{"compound": "SrZnSn", "space_group": "P6_3/mmc", "method": "hybrid DFT (HSE06)", "remark": "doubtful: it includes the strain energy of another functional's geometry", "heat of formation [eV per atom]": -0.57}
{"compound": "CdZn2S2Se", "space_group": "C222", "method": "DFT (r2SCAN)", "cell volume per atom [Å³/atom]": 20.2}
{"compound": "VRu3O8", "space_group": "Immm", "method": "HSE12s+SOC", "density of electronic states g(E) within roughly 0.4 eV on either side of the Fermi level [states/eV per atom]": 0.207}
{"compound": "BaMgPt2Al", "space_group": "I-4m2", "method": "PET-MAD-S 1.6 (machine-learned potential)", "cell volume per atom [Å³/atom]": 21.8}